formula	space group	system	functional	result
tetragonal Ti2Pt2InBi (110) surface	#122	6.6 Å film	r²SCAN	work function 4.21 eV
Zn3BiI3	Pm	-	TPSSh	theoretical band gap 1.06 eV